DFT results

Q: What does HSE06@PBE give for MoPb₂O₅ in C2/m, monoclinic (under uniaxial strain of +3% in the [100] direction, other dimensions fixed)?
A: The calculated smallest direct gap is 4.244 eV.

Q: What does PBEsol0 give for In₃PAsSb in Imm2, orthorhombic?
A: The calculated smallest direct gap is 0.998 eV.